{"compound": "Cu2AuGaSe4", "space_group": "I-42m", "method": "PET-MAD-S 1.6 (machine-learned potential)", "bulk modulus [GPa]": 68}
{"compound": "SrInN", "space_group": "P4/nmm", "method": "revTPSS", "near-Fermi-level density of states (DOS, window half-width ≈ 0.2 eV) [states/eV per atom]": 0.171}
{"compound": "EuZnGa₂", "space_group": "Cmcm", "method": "mBEEF", "calculated band-gap energy [eV]": 0.0}
{"compound": "AuCuSb", "space_group": "F4̄3m", "method": "PET-OMat-S (machine-learned potential)", "formation energy from the elements [eV/atom]": 0.0}
{"compound": "PbBi2Te2Se2", "space_group": "P2/m", "method": "GFN1-xTB (tight binding)", "mean atomic volume [A^3/atom]": 28}
{"compound": "C₆H₁₄As₄O₄Te₂", "space_group": "P1̄", "method": "rVV10", "bulk modulus [GPa]": 8}
{"compound": "Ta₅Te₂", "space_group": "I4/mmm", "method": "DFT-LDA", "mean atomic volume [A^3/atom]": 20}
{"compound": "Hf5Cd4Al", "space_group": "P4/mmm", "system": "+0.5% biaxial strain in the (001) plane", "method": "r²SCAN", "length of lattice vector a [angstrom]": 3.046, "cell parameter along the c axis [angstrom]": 21.94, "ρ [g/cm^3]": 11.17, "mean nearest-neighbor separation [angstrom]": 3.010, "minimum first-shell distance around Al [angstrom]": 2.924, "longest center-to-vertex distance in the Al coordination polyhedron [angstrom]": 3.046}